First-principles data

monoclinic K<sub>2</sub>RbSc<sub>3</sub>Te<sub>6</sub> in Cm, #8 | HSE06 hybrid DFT (remark: doubtful: it includes the strain energy of another functional's geometry) | enthalpy of mixing ΔH<sub>mix</sub> from the R3m end members RbScTe<sub>2</sub> and KScTe<sub>2</sub> 2.000 meV atom⁻¹